Calculated properties

a-Si:H with C_H = 10 at.% (simulation cell: H₁₂Si₁₀₈), reaction Si-H + NH3 → Si-NH2 + H2 of one molecule with one Si-H bond, at a 1.5 Å bond chosen as representative, where the Si under attack has one H neighbor at 1.50 Å and three Si at 2.35, 2.36 and 2.36 Å, and the leaving H is bound to 1 Si by r2SCAN on r2SCAN+rVV10 geometries (remark: not checked against measurements; a learned potential made the glass; some cells of the glass have a lower form) -> insertion energy of the intact molecule from the gas phase to a site beside the bond in the empty glass 1.44 eV
a-SiC:H with 42 at.% H (modeled as Si40C44H60), reaction Si-C + HCl → Si-Cl + H-C of one molecule with one Si-C bond, a 1.89-Å bond chosen so that the product is low in energy, with 4 C on the attacked Si and 1 H plus 3 Si on the leaving C at 84°, 113° and 116° to the bond by rev-vdW-DF2 on r2SCAN+rVV10 geometries (remark: not checked against measurements; the glass is a bond-switching model) -> insertion energy of the intact molecule from the gas phase to a site beside the bond in the empty glass 0.11 eV